crystal & space group & system & method & remark & result \\
\hline
Al₃InP₄ & P4̄3m & Ta_{Al}, chemically ordered alloy, elemental reservoirs (Δμ_i = 0 for all species) & rev-vdW-DF2 with HSE06 band edges & not checked against measurements & midgap formation energy 2.58 eV; favored charge state for the Fermi level at the gap center 1 e \\
fluorinated rutile GeO2(110), with 5.6 terminal F and 5.6 bridging F per nm², after adsorbing 3.7 HF per nm² & - & 1.07 nm² cell & r²SCAN+rVV10 & a rebuilt layer, which a real surface needn't reach; sensitive to the slab's thickness & initial-state mean Bader charge of the surface oxygen atoms that go on to bond 1 added H -1.30 e; average Bader charge on surface O atoms with 1 added H, after surface modification -1.28 e; mean d(O–Ge) of intact back bonds, pre-modification, surface O receiving 1 added H 1.898 Å; avg. O-Ge back bond length, modified surface, intact bonds, surface O with 1 added H 1.895 Å \\
diamond cubic Si & Fd3̄m & nearest-neighbor Au_{Si}–Sb_{Si} pair, charge +1, spin 1/2, about Cs symmetry, nucleus: Si with 4 Si at 2.34 to 2.36 Å, 3.75 Å from the atom with the most spin & DD-PBE0 on HSE06 geometries & the ground state is unsure; the isotropic part lacks core polarization & ²⁹Si isotropic hyperfine coupling constant -13.2 MHz; b(²⁹Si) (A∥ = a + 2b) -3.97 MHz \\
hydroxylated (0001) surface of α-Al₂O₃ at a bridging OH coverage of 15.3 nm⁻² & - & band of the symmetric Mo-F stretch of F bonded to Mo (one mode per cell) at the reacting site before the step O-H* + (O)2MoF4* → (O)3MoF3* + HF (earlier: MoF6 binds at O-H and loses F as HF, then the grafted group loses F as HF to another O-H), 1.4 nm² surface cell & r²SCAN+rVV10 & not checked against measurements; less sure, as it couples to atoms that were held & absolute IR intensity A per cell (E-field perpendicular to the surface) 41 km/mol \\
carbon substituting for oxygen near the interface of amorphous Al₂O₃ on amorphous InGaZn₄O₇ & - & at a depth of 6.6 Å in amorphous InGaZn₄O₇ from interface 1 & TASK & one site in one model; the glass itself may hold the carrier; includes a wider rearrangement of the stack; an unsure charge correction; the same calculation in HSE06 missed its lab check & thermodynamic transition level ε(+4/+2) relative to the valence band maximum of amorphous InGaZn₄O₇ 1.59 eV \\
the reaction Ni(acac)2(g) + 1/2 Si2H6(g) → NiSi(s) + 2 Hacac(g) + 1/2 H2(g) & - & Hacac: acetylacetone (enol), acac: acetylacetonate & r²SCAN+rVV10//rev-vdW-DF2 & this method missed its lab check, putting depositions too far uphill & reaction energy without zero-point or thermal corrections -1.58 eV; reaction free energy at 200 °C with each gas at 1 bar -2.23 eV; reaction free energy at 300 °C with each gas at 1 bar -2.38 eV; reaction free energy at 400 °C with each gas at 1 bar -2.52 eV \\
Re_2 cluster on the clean m-HfO₂(1̄11) surface & - & non-reacted adsorption configuration & DFT-PBEsol & the same calculation in r2SCAN+rVV10 missed its lab check; rests on an intact structure that is metastable against reacting with the surface; the heaped form may be barely stable, or a saddle & heaped or upright minus flat-lying energy difference 0.94 eV \\
ZnO (space group P63mc) doped with 2.6×10²¹ cm⁻³ Bi (6.25% of the Zn sublattice) & - & periodic dopants in the neutral charge state, lattice vectors of the r2SCAN-relaxed undoped host & DFT (r2SCAN) & the same calculation in HSE06 missed its lab check & [m_opt(SOC) − m_opt(no SOC)]/m_opt(no SOC) for the rigid-band pristine host with the same number of electrons 0.0 % \\
N3≡Ga• + OH near the polar-face SiO₂/Al₀.₂₅Ga₀.₇₅N interface & - & interface 1: metal-face Al₀.₂₅Ga₀.₇₅N(0001)/SiO₂, 0.6 Å into Al₀.₂₅Ga₀.₇₅N & hybrid DFT (HSE06) & one site in one model; shallow levels aren't counted; a lower structure may be missing; the passivant also bonds to other atoms & charge state with minimum formation energy at the Al₀.₂₅Ga₀.₇₅N VBM 2 e; lowest-energy charge state with the Fermi level at the Al₀.₂₅Ga₀.₇₅N CBM 0.00 e \\
wurtzite-phase AlN(0001) layer between two platinum (111) contacts held at the same potential & - & 8 cation planes thick, fcc Pt strained to fit the film, single domain, with 1/3 O added for each outermost cation at its top interface, at the top electrode & LDA on r²SCAN+rVV10 geometries & the same calculation in r2SCAN+rVV10 missed its lab check; an electrode reconstructed; an interface reacted; includes any change in the interface's bonding & switching-induced shift of the electron injection barrier (P away from minus toward the electrode) 1.10 eV \\
adsorbed Ni(CO) on the Ni-terminated δ-phase Ni₂Si(100) slab (lattice parameters b < a < c) with a preadsorbed CO coverage of 5.7 nm⁻² & - & supercell area of 1.05 nm² & rev-vdW-DF2 & - & d(Ni_ads–Si_surf), shortest 2.34 Å; shortest bond from adsorbate Ni to surface Ni 2.37 Å; Ni–C bond length in the adsorbate 1.77 Å; C–O bond length in the adsorbate 1.15 Å \\
the third transition state in the aqueous cleavage of the Sc-O bond of Sc(OH)2(H2O)-OSi(OH)3 (a cluster model of a silicate of Sc) by HF2⁻ & - & 3 further explicit waters, etchant at 1 mol/L, a path on which the metal first binds the new group; at this point: 2 H transfers & B3LYP-D4/C-PCM & - & internuclear distance of the scissile Sc–O bond to the leaving group 2.245 Å; abs(ν_imag) 1030 cm-1 \\
β-Si3N4(0001) with 6.0 NH2 and 6.0 NH per nm² & - & band of the antisymmetric C-H stretch of CH3 bonded to O (4 modes per cell) at the reacting site after the step N-H* + Si(nPr)(OMe)3 → N-Si(nPr)(OMe)2* + MeOH, 1.5 nm² cell & rev-vdW-DF2 & such values missed their lab check in r2SCAN+rVV10; the product may have lower forms & intensity-weighted harmonic frequency ΣI_iω_i/ΣI_i 2978 cm-1 \\
TaN & P6̄m2 & (101̄0) cleavage through a layer of interstitial O, WC-type structure, 2.95 O per nm² or 1 per 4 primitive surface cells, neutral cell, cleaved between planes 1.70 Å apart, N-terminated on one side and Ta-terminated on the other & DFT (r2SCAN) & not checked against measurements; r2SCAN probably overstates the clean faces' magnetism; the clean faces are a reconstruction, which may need heat to form & segregation energy per O atom from the bulk to the relaxed fracture surface (negative for an embrittler) -2.23 eV; change in relaxed work of separation ΔW_sep/W_sep,0 relative to the pure crystal -25.3 %; Griffith work of fracture after relaxation (both fracture surfaces together) 3.12 J/m2 \\
half-cell reaction [TeOF(OH)₄]⁻ + 2 H⁺ + 2 e⁻ ⇌ [TeOF(OH)₂]⁻ + 2 H₂O (aqueous) & - & - & ωB97M-V/SMD//B3LYP-D4 with 12 explicit outer waters & the method's mean absolute error on like measurements is 0.19 V; a species may have a lower form & standard reduction potential vs. SHE 1.01 V \\
amorphous ternary oxide containing indium and zinc in a mole ratio of 5 to 1 & - & O atom (bonded to 2 In and 2 Zn; 3.55 Å from the defect) at an O vacancy holding two H (charge +2; as one H on metal and a hydroxyl; the missing O was bonded to 3 In; nearest metals In at 2.0 Å, In at 2.1 Å, In at 2.3 Å, Zn at 3.4 Å and In at 3.6 Å) & HSE06 on r²SCAN geometries & such values missed their lab check; a learned potential made the glass & ¹⁷O C_Q 3.10 MHz \\
(0001) face of wurtzite-structure ZnO after hydroxylation, carrying 5.6 OH bridges per nm² & - & Si atom (in H8NSi3; bonded to 4 H and N) of reacted trisilylamine (split into H8NSi3 (on O and Zn) and H (on Zn)), 0.92 nm⁻² coverage & HSE06 ΔSCF on r²SCAN+rVV10 geometries & not checked against measurements; the slab has an unscreened polarization field; other products may be lower & Si 2p3/2 core-electron binding energy shift (ΔCEBE) relative to Si attached to 3 H and N in an isolated SiH₃(NSi₂H₆) molecule -3.04 eV \\
Hf(NMe2)4 adsorbed on Ge(100)-(2×1), with one SH and one H on each dimer, and every SH on the same side of the row & - & coverage 0.78 × 10¹⁴ cm⁻², molecular state & r²SCAN+rVV10 & not checked against measurements; at best metastable, as a reacted form is lower in r2SCAN+rVV10 & E_ad (negative values indicate attraction to the surface) -0.79 eV \\
carbon substituted for silicon near the interface of Al₂O₃ with the (0001) face of 4H-SiC & - & distance 3.4 Å into the 4H-SiC layer from interface 1, 4H-SiC Si-face (0001) / Al₂O₃, site with 4 bonds to C & hybrid DFT (HSE06) & one site in one model; one charge is only metastable; this method missed its lab check & thermodynamic transition level ε(0/-1) relative to the valence band maximum of amorphous Al₂O₃ 5.18 eV; conduction band minimum of amorphous Al₂O₃ minus the (0/-1) charge transition level 0.26 eV; thermodynamic transition level ε(0/-2) relative to the 4H-SiC valence band maximum 3.39 eV; 0/-2 transition level below the CBM of 4H-SiC -0.26 eV; thermodynamic transition level ε(0/-2) relative to the valence band maximum of amorphous Al₂O₃ 4.94 eV; conduction band minimum of amorphous Al₂O₃ minus the (0/-2) charge transition level 0.50 eV \\
TiN & Fm3̄m & one added atom of cadmium, kick-out configuration on an Ti site & DFT (r2SCAN) & - & net Bader charge of cadmium 0.88 e; μ(Cd) 0 Bohr magnetons; relaxation volume ΔV_rel 28.4 Å³; d_min(Cd-N) 2.06 Å; d_min(Cd-Ti) 2.32 Å \\
amorphous Ga-Zn oxide (Ga:Zn = 1:5) & - & O atom (bonded to 1 Ga and 2 Zn at 1.85 to 1.98 Å), defect-free, quenched sample 5 & DFT (r2SCAN) & such values missed their lab check; a learned potential made the glass & ¹⁷O C_Q 5.08 MHz; EFG tensor asymmetry 0.45 \\
amorphous oxide with a metal composition of In:Ga:Zn = 1:1:2 & - & O atom (bonded to 1 In and 3 Zn; 2.81 Å from the defect) at an O vacancy with one H 4.8 Å away (charge -1; as H on metal; the missing O was bonded to 1 In and 2 Zn; the metals nearest to the vacant site are In at 1.4 Å, Zn at 2.0 Å, Zn at 2.5 Å, Zn at 3.1 Å and Zn at 3.3 Å) & DFT (r2SCAN) & such values missed their lab check; a learned potential made the glass; metals trap two of the electrons, and in HSE06 such forms are almost never as stable as charge +1; the sign means little, as η is near 1 & ¹⁷O C_Q 1.60 MHz; EFG tensor asymmetry 0.93 \\
H₂O adsorbed on the Mo(110) surface at an ethylbenzene precoverage of 1.7 nm⁻² & - & 1.75 nm² cell, PhEt: ethylbenzene & rev-vdW-DF2 & this method missed its lab check on clean surfaces; the search may have missed a lower arrangement of the layer; the clean surface's cell may differ in width & coverage-induced change in adsorption energy from the clean surface (positive if weaker) 0.12 eV \\
SiO₂/4H-SiC(11̄00) stack & - & interstitial H (charge -1; 1.2 Å into the amorphous SiO2 from the interface; nearest its centre are H at 0.0 Å, O at 1.0 Å and C at 1.7 Å) in a stack & PBEsol on HSE06 geometries & atoms' shifts narrowly missed their lab check; one small model of the interface; its carriers may lie in a trap of the stack's own; the H stays a proton, with its electrons on the stack's own atoms & initial-state shift in the 1s binding energy of one oxygen atom caused by the defect centered 2.9 Å away -0.41 eV; initial-state shift in the 1s binding energy of one carbon atom caused by the defect centered 3.0 Å away -0.50 eV; initial-state shift in the 2p binding energy of one silicon atom caused by the defect centered 3.0 Å away -0.91 eV; initial-state shift in the 1s binding energy of one oxygen atom caused by the defect centered 3.1 Å away -0.78 eV; initial-state shift in the 2p binding energy of one silicon atom caused by the defect centered 3.3 Å away -0.62 eV; defect-induced O 1s core-level binding energy shift (initial-state approximation, single atom at 3.4 Å from the defect centre, lower-valued of 2 groups there) -0.82 eV \\